C₃Hf₅N₂ (R-3m), (10-110) surface; DFT (r2SCAN); E_ads(H) from r2SCAN: -0.11 eV
O₄ThZr (C2/c), (110) surface; DFT (r2SCAN); E_surf: 1.31 J/m^2
As₈P₂₄Sn₁₅TiZn₁₆ (P1); r²SCANh; mean atomic volume: 23.0 A^3/atom
MoO₄Ta (I4₁md); DFT (r2SCAN); modulus of elasticity in shear: 81 GPa; Young's modulus: 218 GPa